compound	system	method	remark	²⁵Mg nuclear quadrupole coupling constant [MHz]	site spin magnetisation (Voronoi-cell integration) [electrons]
MgO	nearest-neighbor Sc_Mg–V_Mg pair, charge +1, spin 1, about C2v symmetry, nucleus: Mg with 6 O at 2.00 to 2.23 Å, 2.23 Å from the atom with the most spin, mean of 2 alike	PBEsol on HSE06 geometries	HSE06, which gave the structure, may spread the hole too far	2.21	0.005